Q: What does r²SCAN+rVV10 give for Dy6FeTe2 in P-62m?
A: The net moment of the non-4f electrons is 0.88 μB per formula unit, the magnetization μ₀M without 4f moments is 0.043 T and the degree of spin polarisation at the Fermi energy in per cent (4f moments omitted) is -6.

Q: What does DFT-r2SCAN give for TbMn2Si2 in I4/mmm?
A: The net moment of the non-4f electrons is 0.00 μB per formula unit.

Task: estimate the DFT-r2SCAN result for Sm2Fe2O3Se2 in I4/mmm, #139.
Answer: net moment of the non-4f electrons 0.00 μB per formula unit

Task: estimate the r²SCAN+rVV10 result for anti-Th3P4-type Tb4Bi3.
Answer: net moment of the non-4f electrons 2.66 μB per formula unit, magnetization μ₀M without 4f moments 0.15 T and degree of spin polarisation at the Fermi energy in per cent (4f moments omitted) -17

Task: estimate the DFT-r2SCAN result for intermetallic DyCoSn2 in P-1, #2.
Answer: net moment of the non-4f electrons 0.00 μB per formula unit

Task: estimate the DFT-r2SCAN result for Tb2CuGe4O12 in P-1.
Answer: net moment of the non-4f electrons 0.00 μB per formula unit

Q: What does r²SCAN+rVV10 give for TbNpPo4 in Imm2, #44?
A: The net moment of the non-4f electrons is 3.67 μB per formula unit, the magnetization μ₀M without 4f moments is 0.21 T and the degree of spin polarisation at the Fermi energy in per cent (4f moments omitted) is 36.

Q: What does DFT-r2SCAN give for 6H-perovskite Ba3TmRu2O9?
A: The net moment of the non-4f electrons is 0.00 μB per formula unit.

Task: estimate the DFT-r2SCAN result for TbScGe (terbium scandium germanide) in I4/mmm, #139.
Answer: net moment of the non-4f electrons 0.90 μB per formula unit, magnetization μ₀M without 4f moments 0.15 T and degree of spin polarisation at the Fermi energy in per cent (4f moments omitted) 48

Task: estimate the r²SCAN+rVV10 result for DyScSb (dysprosium scandium antimonide) in P4/nmm, #129.
Answer: net moment of the non-4f electrons 0.33 μB per formula unit, magnetization μ₀M without 4f moments 0.052 T and degree of spin polarisation at the Fermi energy in per cent (4f moments omitted) 25

Q: What does r²SCAN+U give for h-HoMnO3?
A: The net moment of the non-4f electrons is 1.33 μB per formula unit and the magnetization μ₀M without 4f moments is 0.25 T.

Task: estimate the r²SCAN+rVV10 result for Cs2Er2NpS6 (cesium erbium neptunium sulfide) in C2/m, #12.
Answer: net moment of the non-4f electrons 0.00 μB per formula unit

Q: What does DFT-r2SCAN give for Pr3CoGe2 in Pnma?
A: The net moment of the non-4f electrons is 0.07 μB per formula unit, the magnetization μ₀M without 4f moments is 0.005 T and the degree of spin polarisation at the Fermi energy in per cent (4f moments omitted) is -70.

Task: estimate the r²SCAN+U result for BaNd2NiO5 (barium neodymium nickel oxide) in Immm, #71.
Answer: net moment of the non-4f electrons 0.00 μB per formula unit

Task: estimate the r²SCAN+U result for SmErCr2O8 (samarium erbium chromium oxide) in F222, #22.
Answer: net moment of the non-4f electrons 2 μB per formula unit and magnetization μ₀M without 4f moments 0.15 T

Q: What does DFT-r2SCAN give for intermetallic SmTl in P4/mmm, #123?
A: The net moment of the non-4f electrons is 0.00 μB per formula unit.

Q: What does DFT-r2SCAN give for NdCo2Ge2 (neodymium cobalt germanide) in I4/mmm, #139?
A: The net moment of the non-4f electrons is 0.00 μB per formula unit.

Task: estimate the DFT-r2SCAN result for Na4PrPu3S8 (sodium praseodymium plutonium sulfide) in R-3m, #166.
Answer: net moment of the non-4f electrons 15.00 μB per formula unit and magnetization μ₀M without 4f moments 0.45 T

Task: estimate the r²SCAN+U result for CaSmCuO3Cl in P4/nmm, #129.
Answer: net moment of the non-4f electrons 0.00 μB per formula unit

Task: estimate the r²SCAN+rVV10 result for K4Dy3PuS8 (potassium dysprosium plutonium sulfide) in R-3m, #166.
Answer: net moment of the non-4f electrons 5 μB per formula unit and magnetization μ₀M without 4f moments 0.14 T

Q: What does r²SCAN+U give for TbCrTeO6 in P-31c, #163?
A: The net moment of the non-4f electrons is 0.00 μB per formula unit.

Q: What does DFT-r2SCAN give for Ba2DyReO6 in Fm-3m?
A: The net moment of the non-4f electrons is 0.00 μB per formula unit.

Task: estimate the r²SCAN+rVV10 result for Sm8CrTe13Cl in Cmc21, #36.
Answer: net moment of the non-4f electrons 2.98 μB per formula unit, magnetization μ₀M without 4f moments 0.051 T and degree of spin polarisation at the Fermi energy in per cent (4f moments omitted) 22

Q: What does DFT-r2SCAN give for Sm2US5 in Pnma?
A: The net moment of the non-4f electrons is 2 μB per formula unit and the magnetization μ₀M without 4f moments is 0.13 T.